First-principles data

Within GAM, WLiNa$_3$O$_5$ (P-1, triclinic) (remark: doubtful: it includes the strain energy of another functional's geometry) is found to have an E$_f$ of -1.72 eV per atom.

BiSrLi (Pnma, orthorhombic) was studied in r2SCAN+D4, where its E$_f$ equals -1.00 eV per atom.